Computed values

Task: estimate the HSE06 result for the Al self-interstitial in α-Al$_2$O$_3$ (charge -2, spin 1/2, about C3 symmetry, nucleus: Al with 3 O at 1.81 Å and 1 Al at 2.25 Å, 4.67 Å from the atom with the most spin) (remark: the state is in doubt; the isotropic part lacks core polarization).
Answer: principal ²⁷Al hyperfine value (smallest in size) 14.0 MHz, principal ²⁷Al hyperfine value (middle in size) 14.0 MHz and principal ²⁷Al hyperfine value (largest in size) 17.6 MHz

Task: estimate the HSE06 result for C substituting for Al in AlN (charge -2, spin 1/2, about Cs symmetry, nucleus: Al with 4 N at 1.88 to 1.95 Å, 3.15 Å from the atom with the most spin, mean of 2 alike) (remark: this charge is never the stable one; the isotropic part lacks core polarization).
Answer: principal ²⁷Al hyperfine value (smallest in size) 40.6 MHz, principal ²⁷Al hyperfine value (middle in size) 40.9 MHz and principal ²⁷Al hyperfine value (largest in size) 48.8 MHz